First-principles data

According to r2SCAN with a full core hole, an O atom (neighbours Zn at 1.88 Å (which has 3 O), Ga at 1.94 Å (4 O), Zn at 2.04 Å (4 O), Zn at 2.22 Å (4 O); 2.75 Å from the defect) at an O vacancy (charge +2; the missing O was bonded to 4 Zn; nearest metals Zn at 2.1 Å, Zn at 2.6 Å, Zn at 2.8 Å, Zn at 2.9 Å and Ga at 3.5 Å) in amorphous phase of In-Ga-Zn-O with 1:3:6 cation stoichiometry (remark: such values missed their lab check; a learned potential made the glass) has an oxygen K-edge absorption threshold shift ΔE relative to the same atom in the absence of the defect of 0.02 eV and a shift of the intensity-weighted mean energy of the O K-edge absorption vs. the same atom with the defect absent of -0.22 eV.
At the r2SCAN with half a core hole level, an O atom (neighbours Zn at 1.89 Å (which has 3 O), Zn at 1.91 Å (3 O), Zn at 1.95 Å (4 O), Zn at 2.13 Å (4 O); 2.73 Å from the defect) at an O vacancy (charge +2; the missing O was bonded to 1 Ga and 2 Zn; nearest metals Ga at 2.3 Å, Zn at 2.4 Å, Zn at 2.9 Å, Ga at 2.9 Å and Ga at 3.1 Å) in non-crystalline Ga-Zn oxide of metal composition Ga:Zn = 1:1 (remark: such values missed their lab check; a learned potential made the glass) shows an oxygen K-edge absorption threshold shift ΔE relative to the same atom in the absence of the defect of -0.12 eV and a shift of the intensity-weighted mean energy of the O K-edge absorption vs. the same atom with the defect absent of -0.11 eV.
At the LAK with a full core hole on r2SCAN geometries level, an O atom (neighbours Ga at 1.82 Å (which has 4 O), Ga at 1.89 Å (4 O), Ga at 2.12 Å (5 O); 2.59 Å from the defect) at an O vacancy (charge 0; the missing O was bonded to 3 Ga; nearest metals Ga at 1.4 Å, Ga at 1.7 Å, Ga at 2.1 Å, Ga at 3.1 Å and Ga at 3.6 Å) in non-crystalline In-Ga oxide of metal composition In:Ga = 1:5 (remark: such values missed their lab check; a learned potential made the glass) shows an oxygen K-edge absorption threshold shift ΔE relative to the same atom in the absence of the defect of -1.38 eV and a shift of the intensity-weighted mean energy of the O K-edge absorption vs. the same atom with the defect absent of -0.01 eV.
According to r2SCAN with a full core hole, an O atom (neighbours Ga at 1.89 Å (which has 4 O), In at 2.25 Å (5 O), In at 2.29 Å (5 O), In at 2.36 Å (5 O); 2.66 Å from the defect) at an O vacancy (charge +2; the missing O was bonded to 1 In, 1 Ga and 1 Zn; nearest metals In at 2.2 Å, Zn at 2.7 Å, Ga at 2.8 Å, Zn at 3.0 Å and Zn at 3.2 Å) in low-density amorphous InGaZnO4 (5.24 g/cm³) (remark: such values missed their lab check; a learned potential made the glass) has an oxygen K-edge absorption threshold shift ΔE relative to the same atom in the absence of the defect of -0.37 eV and a shift of the intensity-weighted mean energy of the O K-edge absorption vs. the same atom with the defect absent of -0.04 eV.
At the r2SCAN with half a core hole level, an O atom (neighbours Ga at 2.08 Å (which has 5 O), In at 2.17 Å (4 O), In at 2.25 Å (5 O), In at 2.32 Å (6 O); 3.05 Å from the defect) at an O vacancy (charge +2; the missing O was bonded to 3 In; nearest metals In at 2.3 Å, In at 2.6 Å, Ga at 2.9 Å, In at 3.3 Å and Ga at 3.4 Å) in non-crystalline In-Ga oxide of metal composition In:Ga = 2:1 (remark: such values missed their lab check; a learned potential made the glass) shows an oxygen K-edge absorption threshold shift ΔE relative to the same atom in the absence of the defect of -0.17 eV and a shift of the intensity-weighted mean energy of the O K-edge absorption vs. the same atom with the defect absent of -0.35 eV.
At the r2SCAN with a full core hole level, an O atom (of a hydroxyl; neighbours Ga at 1.90 Å (which has 5 O), Ga at 2.10 Å (6 O); H at 0.973 Å; 0.97 Å from the defect) at interstitial H (charge +1; as a hydroxyl; nearest metals Ga at 2.3 Å, Ga at 2.6 Å, Ga at 2.7 Å, Ga at 2.7 Å and Ga at 2.9 Å) in amorphous Ga2O3 (remark: such values missed their lab check; a learned potential made the glass) shows an oxygen K-edge absorption threshold shift ΔE relative to the same atom in the absence of the defect of 1.90 eV and a shift of the intensity-weighted mean energy of the O K-edge absorption vs. the same atom with the defect absent of 0.54 eV.
At the LAK with a full core hole on r2SCAN geometries level, a hydroxyl's O at interstitial H (charge +1) in non-crystalline In-Zn oxide of metal composition In:Zn = 5:1 (remark: such values missed their lab check; a learned potential made the glass; some sites include a lasting rearrangement of the glass) shows an O K-edge XANES onset energy shift with respect to the same atom in the defect-free host, 28-site average of 2.06 eV, an O K-edge XANES onset shift vs. the same atom without the defect (min of 28 sites) of 1.29 eV, a displacement of the oxygen K-edge absorption threshold energy from the same atom's defect-free value, maximum over 28 sites of 2.49 eV, a 1σ spread in the O K-edge onset shift across 28 sites of 0.29 eV, a mean change in the oxygen K-edge X-ray absorption onset energy of the same atom on introducing the defect (6 sites coordinated to 2 In and 1 Zn) of 1.97 eV and an average defect-induced shift in the absorption onset of the O K edge, same atom with and without the defect, for the 17 absorbing sites bonded to 3 In of 2.08 eV.
At the r2SCAN with half a core hole level, an O atom (neighbours Ga at 1.86 Å (which has 4 O), In at 2.03 Å (4 O), Zn at 2.07 Å (4 O); 2.88 Å from the defect) at an O vacancy (charge +2; the missing O was bonded to 4 In; nearest metals In at 2.2 Å, In at 2.5 Å, In at 2.6 Å, In at 2.7 Å and In at 3.1 Å) in amorphous phase of In-Ga-Zn-O with 3:1:1 cation stoichiometry (remark: such values missed their lab check; a learned potential made the glass) shows an oxygen K-edge absorption threshold shift ΔE relative to the same atom in the absence of the defect of -1.48 eV and a shift of the intensity-weighted mean energy of the O K-edge absorption vs. the same atom with the defect absent of -0.44 eV.